Simulation summary

ZnBeSn₂N₄ (space group I4̄) by AFQMC on the volume (with the RPA's size correction) → bulk modulus from auxiliary-field quantum Monte Carlo 161 GPa, AFQMC equilibrium volume 12.17 Å³/atom, AFQMC volume correction -0.1 %
Al₃BC (space group P6₃/mmc) by AFQMC on the volume (with the RPA's size correction) → bulk modulus from auxiliary-field quantum Monte Carlo 148 GPa, AFQMC equilibrium volume 12.21 Å³/atom, AFQMC volume correction 1.1 %
Ba2SrTeO6 (space group R-3) by AFQMC on the volume (with the RPA's size correction) → bulk modulus from auxiliary-field quantum Monte Carlo 109.6 GPa, AFQMC equilibrium volume 15.74 Å³/atom, AFQMC volume correction -1.1 %